| formula | system | method | remark | enthalpy at 298 K relative to the separated reactants [kJ/mol] |
|---|---|---|---|---|
| the reactant complex of the gas-phase protolysis Al(NH2)2Cl + NH3 → Al(NH2)3 + HCl | singlet | PBE0-D3(BJ)//ωB97X-D3(BJ) | not checked against measurements | -103.5 |